Simulation summary

[r2SCAN+rVV10] H/Si(100)-(2×1) at 1 ML coverage (one H on each dimerized Si), band of the antisymmetric Hf-N stretch of N bonded to two C and Hf (mixed with the rock of CH3 bonded to C; skeletal bend at N bonded to two C and Hf; one mode per cell) at the reacting site after the step Si-H* + Hf(NEt2)4 → Si-Hf(NEt2)3* + HNEt2, cell area 1.2 nm² (remark: not checked against measurements; the product may have lower forms): integrated IR absorption intensity per cell, polarised along the surface normal = 1.0 km/mol
[r2SCAN ΔSCF on r2SCAN+rVV10 geometries] bare TiN(100), F atom (bonded to Ta, and to Ti of the surface; one of 4 alike) of intact adsorbed TaF5, coverage 0.86 per nm² (remark: not checked against measurements): ΔE_B(F 1s) + Φ(adsorbate-free surface), relative to the average over 5 F bonded to Ta in gaseous TaF5 = -4.48 eV, initial-state part of the F 1s shift (relative to F bonded to Ta in gaseous TaF5, a mean over 5 such atoms, after adding the adsorbate-free surface's work function) = -1.70 eV, final-state (screening) part of the F 1s shift (relative to F bonded to Ta in gaseous TaF5, a mean over 5 such atoms, after adding the adsorbate-free surface's work function) = -2.78 eV
[r2SCAN+rVV10] clean IrO2(110) with adsorbed O2, molecular adsorbate, areal density 0.83 nm⁻² (remark: the program warned about an electronic state; the thin slab distorts): total Bader charge summed over the adsorbate atoms, net of nuclear charge = -0.58 e, adsorbate-induced work function change = 0.36 eV, absolute net spin population of the adsorbate from Hirshfeld analysis = 0.50 μB
[r2SCAN] an O vacancy in amorphous Sn-Zn oxide (Sn:Zn = 1:1), 24 sampled sites that can trap electrons, Fermi level at the conduction band minimum (remark: a learned potential made the glass; not checked against measurements): percentage of sites whose stable charge state is +2 = 67 %, percentage of sites whose stable charge state is 0 = 29 %, percentage of sites whose stable charge state is +1 = 4 %
[HSE06 on r2SCAN geometries] MgZnO2 in space group Pmc2₁ doped to 1.3×10²¹ cm⁻³ with Zr on the Mg sublattice (6.25% of sites), ordered alloy, periodic dopants in charge state q = 0, undoped lattice parameters from r2SCAN, w/o SOC (remark: this method missed its lab check): ΔE_BM (pristine host, rigid-band model, equal electron density) = 1.617 eV, optical effective mass of the undoped host in the rigid-band approximation at the same electron concentration = 0.575 m₀, ħω_p (unscreened, undoped host in the RBA, equal electron density) = 2.52 eV
[HSE06] alpha-Al2O3, substitutional Bi on the Al site, charge +1, spin 1/2, about C3 symmetry, nucleus: O with 3 Al at 1.87 to 2.01 Å and 1 Bi at 2.22 Å, 2.22 Å from the atom with the most spin, mean of 3 alike: principal component of A(¹⁷O) with the smallest absolute value = -9.20 MHz, ¹⁷O principal hyperfine coupling constant (middle by magnitude) = -9.33 MHz, ¹⁷O principal hyperfine coupling constant (largest in magnitude) = -40.7 MHz, core spin-polarisation contribution to A_iso(¹⁷O) = 8.37 MHz
[PBEsol] polar o-HfO2 with 6.25% of the cations replaced by Li and 4.69% of the O sites left vacant as compensation, stress-free, one Hf30Li2O61 SQS, monodomain, 1 = long axis, 3 = polarization direction with fluorite as the nonpolar reference (remark: not checked against measurements): 33 component of the piezoelectric stress tensor e = -0.52 C/m², 31 component of the piezoelectric stress tensor e = 0.78 C/m², 32 component of the piezoelectric stress tensor e = -1.24 C/m², 15 component of the piezoelectric stress tensor e = 0.44 C/m², 24 component of the piezoelectric stress tensor e = 0.97 C/m²
[r2SCAN] amorphous In-Ga oxide (In:Ga = 3:1), O atom (bonded to 2 In and 1 Ga at 1.94 to 2.09 Å), defect-free, quenched sample 7 (remark: such values missed their lab check; a learned potential made the glass): ¹⁷O quadrupole coupling C_Q (eQV_zz/h) = 5.16 MHz, asymmetry parameter of the nuclear quadrupole interaction = 0.16
[RPBE//rev-vdW-DF2] Mo(C6H6)(CO)3 adsorbed on Mo(110) precovered with 9.1 CO per nm², 1.75 nm² cell (remark: the same calculation in rev-vdW-DF2 missed its lab check on clean surfaces): surface binding energy of the adsorbate, E_b (negative if bound) = -1.08 eV
[RPBE//r2SCAN+rVV10] H-covered Rh(111) at a coverage of 24.1 H atoms/nm², starting from the clean surface, 0.75 nm² surface cell (remark: a rebuilt layer, which a real surface needn't reach; r2SCAN+rVV10 missed its lab check on level shifts; r2SCAN+rVV10's magnetism here may be an artefact): electronic work function = 4.79 eV, work function shift with respect to the unmodified surface = -0.20 eV
[r2SCAN+rVV10//rev-vdW-DF2] atomic H on Al(CH3)-precovered (5.9 nm⁻²) Al/Rh-terminated RhAl(110), surface cell area 1.01 nm² (remark: the same calculation in rev-vdW-DF2 missed its lab check on clean surfaces): formation energy referenced to gas-phase H2 = -0.10 eV, adsorption energy difference from the bare surface (positive if weaker) = 0.50 eV
[HSE06-D3(BJ)//r2SCAN+rVV10] biaxially strained GaN(10-10) (+1.5% in plane, otherwise clean), reaction NH3(g) + CH3* → NH2* + CH4(g) (exchange with a surface group; the molecule's H atom bonds to the surface group's C atom, and the rest of the molecule stays on the surface) at a surface Ga atom, neighbouring N atom carrying H, lateral cell area 1.35 nm² (remark: not checked against measurements; includes a rearrangement after desorption): desorption energy of the volatile product = -0.08 eV
[PBEsol on rescaled r2SCAN geometries] single H atom inserted into amorphous Ru37Ta37N26, single model, transition state limiting the easiest long-range path, neighbours Ru (1.68 Å), Ru (1.69 Å), Ta (1.89 Å), ZPE not included (remark: not checked against measurements; for H in metallic glasses such barriers are mostly above the measured ones; a learned potential made the glass): E_a for permeation from H2(g) per atom = 0.34 eV, diffusion barrier = 0.83 eV
[HSE06 on r2SCAN geometries] cubic GaP [F-43m, #216], interstitial Ni at the core of the 90° Shockley partial dislocation with Ga core atoms, Burgers vector 1/6⟨112⟩, line along ⟨110⟩, glide plane (111), core structure: glide set, with the double-period reconstruction, one defect per 15.4 Å of line (remark: not checked against measurements): lowest-formation-energy charge state in the dislocation core, E_F at midgap = 1 e, lowest-formation-energy charge state in the bulk crystal, E_F at midgap = 0.00 e, charge transition level ε(+1/0) in the bulk, relative to the VBM = 0.70 eV
[rev-vdW-DF2] a-InGaZnO4 surface at a coverage of 6.9 OH/nm², band of the Mo-O stretch of O bonded to Ga and Mo (the lower in wavenumber of 2 such; one mode per cell) at the reacting site after the step O-MoO2Cl* + H2O → O-MoO2(OH)* + HCl (earlier: MoO2Cl2 binds at O-H and loses Cl as HCl), cell area 1.2 nm² (remark: not checked against measurements; one small patch, and a learned potential made the glass; the product may have lower forms): integrated IR absorption intensity per cell, polarised along the surface normal = 0.3 km/mol
[r2SCAN+rVV10//rev-vdW-DF2] adsorbed HCHO on Ir(111) with preadsorbed PF3 at 2.9 per nm², surface cell area 1.03 nm² (remark: the same calculation in rev-vdW-DF2 missed its lab check on clean surfaces; an adsorbed state may be short-lived): adsorption energy difference from the bare surface (positive if weaker) = 0.03 eV